DFT results

When mobile electrons in InMgY (P-62m, no. 189) is calculated with r2SCAN+SOC (remark: The undoped crystal's own electrons and holes change the coefficient by 10 μV/K or more up to 10²¹ per cm³ at 300 K, up to 10²¹ at 600 K and up to 10²¹ at 900 K, and the second set's often at heavier doping and lower temperature too. Those values hang on the overlap, and on giving electrons and holes the same relaxation time. r2SCAN can close a real gap. HSE06 gives these bands no gap), the thermopower at 600 K for a doping level of 1e+18 cm⁻³ is -24 μV K⁻¹, the thermopower at 600 K for a doping level of 1e+19 cm⁻³ is -25 μV K⁻¹, the thermopower at 600 K for a doping level of 1e+20 cm⁻³ is -26 μV K⁻¹ and the thermopower at 600 K for a doping level of 1e+21 cm⁻³ is -35 μV K⁻¹.
When mobile electrons in hexagonal Na3P (P63/mmc, no. 194) is calculated with r2SCAN+SOC, the thermopower at 600 K for a doping level of 1e+18 cm⁻³ is -341 μV K⁻¹, the thermopower at 600 K for a doping level of 1e+19 cm⁻³ is -161 μV K⁻¹ and the thermopower at 600 K for a doping level of 1e+20 cm⁻³ is -53 μV K⁻¹.
When holes in AsCaHO5Zn (P212121, no. 19) is calculated with r2SCAN+SOC, the thermopower at 600 K for a doping level of 1e+18 cm⁻³ is 757 μV K⁻¹, the thermopower at 600 K for a doping level of 1e+19 cm⁻³ is 558 μV K⁻¹, the thermopower at 600 K for a doping level of 1e+20 cm⁻³ is 360 μV K⁻¹ and the thermopower at 600 K for a doping level of 1e+21 cm⁻³ is 159 μV K⁻¹.
We ran r2SCAN+SOC on mobile electrons in OsSbSe (P21/c, no. 14) (remark: The undoped crystal's own electrons and holes change the coefficient by 10 μV/K or more up to 10¹⁸ per cm³ at 900 K, and the second set's often at heavier doping and lower temperature too. Those values hang on the gap, and on giving electrons and holes the same relaxation time. r2SCAN usually makes a gap too narrow. HSE06 gives these bands a gap of 1.63 eV) and found that its thermopower at 600 K for a doping level of 1e+18 cm⁻³ is -776 μV K⁻¹, its thermopower at 600 K for a doping level of 1e+19 cm⁻³ is -578 μV K⁻¹, its thermopower at 600 K for a doping level of 1e+20 cm⁻³ is -382 μV K⁻¹ and its thermopower at 600 K for a doping level of 1e+21 cm⁻³ is -191 μV K⁻¹.
We ran r2SCAN+SOC on holes in HgP2 (Pna21, no. 33) and found that its thermopower at 600 K for a doping level of 1e+18 cm⁻³ is 653 μV K⁻¹, its thermopower at 600 K for a doping level of 1e+19 cm⁻³ is 456 μV K⁻¹, its thermopower at 600 K for a doping level of 1e+20 cm⁻³ is 269 μV K⁻¹ and its thermopower at 600 K for a doping level of 1e+21 cm⁻³ is 127 μV K⁻¹.
When holes in AsLi3 (P63/mmc, no. 194) is calculated with r2SCAN+SOC (remark: The undoped crystal's own electrons and holes change the coefficient by 10 μV/K or more up to 10¹⁸ per cm³ at 900 K, and the second set's often at heavier doping and lower temperature too. Those values hang on the gap, and on giving electrons and holes the same relaxation time. r2SCAN usually makes a gap too narrow. HSE06 gives these bands a gap of 1.08 eV), the thermopower at 600 K for a doping level of 1e+18 cm⁻³ is 590 μV K⁻¹, the thermopower at 600 K for a doping level of 1e+19 cm⁻³ is 394 μV K⁻¹, the thermopower at 600 K for a doping level of 1e+20 cm⁻³ is 218 μV K⁻¹ and the thermopower at 600 K for a doping level of 1e+21 cm⁻³ is 91 μV K⁻¹.
When holes in F6GeZn2 (P-31m, no. 162) is calculated with r2SCAN+SOC, the thermopower at 600 K for a doping level of 1e+18 cm⁻³ is 674 μV K⁻¹, the thermopower at 600 K for a doping level of 1e+19 cm⁻³ is 476 μV K⁻¹, the thermopower at 600 K for a doping level of 1e+20 cm⁻³ is 282 μV K⁻¹ and the thermopower at 600 K for a doping level of 1e+21 cm⁻³ is 121 μV K⁻¹.
We ran r2SCAN+SOC on electrons in Cu3VSe2S2 (Cmm2) (remark: The undoped crystal's own electrons and holes change the coefficient by 10 μV/K or more up to 10¹⁹ per cm³ at 900 K, and the second set's often at heavier doping and lower temperature too. Those values, of which some even have their sign reversed, hang on the gap, and on giving electrons and holes the same relaxation time. r2SCAN usually makes a gap too narrow. HSE06 gives these bands a gap of 1.77 eV) and found that its thermopower at 600 K for a doping level of 1e+18 cm⁻³ is -768 μV K⁻¹, its thermopower at 600 K for a doping level of 1e+19 cm⁻³ is -572 μV K⁻¹, its thermopower at 600 K for a doping level of 1e+20 cm⁻³ is -374 μV K⁻¹ and its thermopower at 600 K for a doping level of 1e+21 cm⁻³ is -186 μV K⁻¹.
When holes in MoN2 (P-6m2, no. 187) is calculated with HSE06+SOC, the thermopower at 600 K for a doping level of 1e+18 cm⁻³ is 468 μV K⁻¹, the thermopower at 600 K for a doping level of 1e+19 cm⁻³ is 277 μV K⁻¹ and the thermopower at 600 K for a doping level of 1e+20 cm⁻³ is 128 μV K⁻¹.
We ran r2SCAN+SOC on mobile electrons in paraelectric hexagonal GaO3Y and found that its thermopower at 600 K for a doping level of 1e+18 cm⁻³ is -456 μV K⁻¹, its thermopower at 600 K for a doping level of 1e+19 cm⁻³ is -262 μV K⁻¹ and its thermopower at 600 K for a doping level of 1e+20 cm⁻³ is -104 μV K⁻¹.
When holes in Hf2TiNi4Sb4 (I-42m) is calculated with r2SCAN+SOC (remark: The undoped crystal's own electrons and holes change the coefficient by 10 μV/K or more up to 10¹⁸ per cm³ at 600 K and up to 10¹⁹ at 900 K, and the second set's often at heavier doping and lower temperature too. Those values hang on the gap, and on giving electrons and holes the same relaxation time. HSE06 gives these bands a gap of 0.73 eV), the thermopower at 600 K for a doping level of 1e+18 cm⁻³ is 523 μV K⁻¹, the thermopower at 600 K for a doping level of 1e+19 cm⁻³ is 452 μV K⁻¹, the thermopower at 600 K for a doping level of 1e+20 cm⁻³ is 263 μV K⁻¹ and the thermopower at 600 K for a doping level of 1e+21 cm⁻³ is 124 μV K⁻¹.
We ran r2SCAN+SOC on holes in Ba2InS5Sc (Cmc21, no. 36) and found that its thermopower at 600 K for a doping level of 1e+18 cm⁻³ is 695 μV K⁻¹, its thermopower at 600 K for a doping level of 1e+19 cm⁻³ is 497 μV K⁻¹, its thermopower at 600 K for a doping level of 1e+20 cm⁻³ is 304 μV K⁻¹ and its thermopower at 600 K for a doping level of 1e+21 cm⁻³ is 137 μV K⁻¹.
When holes in Cu2HgS2Se2Sn (Fmm2, no. 42) is calculated with r2SCAN+SOC (remark: The undoped crystal's own electrons and holes change the coefficient by 10 μV/K or more up to 10¹⁹ per cm³ at 300 K, up to 10²⁰ at 600 K and up to 10²⁰ at 900 K, and the second set's often at heavier doping and lower temperature too. Those values, of which some even have their sign reversed, hang on the gap, and on giving electrons and holes the same relaxation time. r2SCAN usually makes a gap too narrow. HSE06 gives these bands a gap of 0.54 eV), the thermopower at 600 K for a doping level of 1e+18 cm⁻³ is -57 μV K⁻¹, the thermopower at 600 K for a doping level of 1e+19 cm⁻³ is 7 μV K⁻¹, the thermopower at 600 K for a doping level of 1e+20 cm⁻³ is 244 μV K⁻¹ and the thermopower at 600 K for a doping level of 1e+21 cm⁻³ is 122 μV K⁻¹.
When mobile electrons in orthorhombic ClKO4 is calculated with HSE06+SOC, the thermopower at 600 K for a doping level of 1e+18 cm⁻³ is -510 μV K⁻¹, the thermopower at 600 K for a doping level of 1e+19 cm⁻³ is -314 μV K⁻¹ and the thermopower at 600 K for a doping level of 1e+20 cm⁻³ is -136 μV K⁻¹.
We ran r2SCAN+SOC on holes in AgNa3O2 (Ibam, no. 72) and found that its thermopower at 600 K for a doping level of 1e+18 cm⁻³ is 635 μV K⁻¹, its thermopower at 600 K for a doping level of 1e+19 cm⁻³ is 437 μV K⁻¹, its thermopower at 600 K for a doping level of 1e+20 cm⁻³ is 249 μV K⁻¹ and its thermopower at 600 K for a doping level of 1e+21 cm⁻³ is 104 μV K⁻¹.
We ran r2SCAN+SOC on mobile electrons in GeHg2Se4 (I-4, no. 82) (remark: The undoped crystal's own electrons and holes change the coefficient by 10 μV/K or more up to 10¹⁸ per cm³ at 900 K, and the second set's often at heavier doping and lower temperature too. Those values hang on the gap, and on giving electrons and holes the same relaxation time. r2SCAN usually makes a gap too narrow. HSE06 gives these bands a gap of 1.14 eV) and found that its thermopower at 600 K for a doping level of 1e+18 cm⁻³ is -295 μV K⁻¹, its thermopower at 600 K for a doping level of 1e+19 cm⁻³ is -128 μV K⁻¹ and its thermopower at 600 K for a doping level of 1e+20 cm⁻³ is -46 μV K⁻¹.
When mobile electrons in AsO6SrV (P-31c, no. 163) is calculated with HSE06+SOC, the thermopower at 600 K for a doping level of 1e+18 cm⁻³ is -670 μV K⁻¹, the thermopower at 600 K for a doping level of 1e+19 cm⁻³ is -472 μV K⁻¹, the thermopower at 600 K for a doping level of 1e+20 cm⁻³ is -274 μV K⁻¹ and the thermopower at 600 K for a doping level of 1e+21 cm⁻³ is -86 μV K⁻¹.
We ran r2SCAN+SOC on mobile electrons in FO3ScSr2 (P4/nmm, no. 129) and found that its thermopower at 600 K for a doping level of 1e+18 cm⁻³ is -493 μV K⁻¹, its thermopower at 600 K for a doping level of 1e+19 cm⁻³ is -297 μV K⁻¹ and its thermopower at 600 K for a doping level of 1e+20 cm⁻³ is -121 μV K⁻¹.
We ran HSE06+SOC on mobile electrons in B2C3Th2 (Pnnm, no. 58) and found that its thermopower at 600 K for a doping level of 1e+18 cm⁻³ is -21 μV K⁻¹, its thermopower at 600 K for a doping level of 1e+19 cm⁻³ is -21 μV K⁻¹, its thermopower at 600 K for a doping level of 1e+20 cm⁻³ is -21 μV K⁻¹ and its thermopower at 600 K for a doping level of 1e+21 cm⁻³ is -21 μV K⁻¹.
We ran HSE06+SOC on holes in Ge2MgO5 (C2/c, no. 15) and found that its thermopower at 600 K for a doping level of 1e+18 cm⁻³ is 792 μV K⁻¹, its thermopower at 600 K for a doping level of 1e+19 cm⁻³ is 594 μV K⁻¹, its thermopower at 600 K for a doping level of 1e+20 cm⁻³ is 396 μV K⁻¹ and its thermopower at 600 K for a doping level of 1e+21 cm⁻³ is 205 μV K⁻¹.
We ran HSE06+SOC on holes in AlF3 (Pm-3m) and found that its thermopower at 600 K for a doping level of 1e+18 cm⁻³ is 858 μV K⁻¹, its thermopower at 600 K for a doping level of 1e+19 cm⁻³ is 660 μV K⁻¹, its thermopower at 600 K for a doping level of 1e+20 cm⁻³ is 462 μV K⁻¹ and its thermopower at 600 K for a doping level of 1e+21 cm⁻³ is 264 μV K⁻¹.
We ran r2SCAN+SOC on mobile electrons in thortveitite-type As2Ca2O7 (C2/m, no. 12) and found that its thermopower at 600 K for a doping level of 1e+18 cm⁻³ is -503 μV K⁻¹, its thermopower at 600 K for a doping level of 1e+19 cm⁻³ is -307 μV K⁻¹ and its thermopower at 600 K for a doping level of 1e+20 cm⁻³ is -132 μV K⁻¹.
When mobile electrons in perovskite CeO3Sr is calculated with r2SCAN+SOC (remark: The electrons are so heavy that they may hop rather than move in bands, which the calculation assumes), the thermopower at 600 K for a doping level of 1e+18 cm⁻³ is -939 μV K⁻¹, the thermopower at 600 K for a doping level of 1e+19 cm⁻³ is -741 μV K⁻¹, the thermopower at 600 K for a doping level of 1e+20 cm⁻³ is -542 μV K⁻¹ and the thermopower at 600 K for a doping level of 1e+21 cm⁻³ is -347 μV K⁻¹.
We ran HSE06+SOC on holes in calcite-type CO3Zn and found that its thermopower at 600 K for a doping level of 1e+18 cm⁻³ is 806 μV K⁻¹, its thermopower at 600 K for a doping level of 1e+19 cm⁻³ is 607 μV K⁻¹, its thermopower at 600 K for a doping level of 1e+20 cm⁻³ is 410 μV K⁻¹ and its thermopower at 600 K for a doping level of 1e+21 cm⁻³ is 215 μV K⁻¹.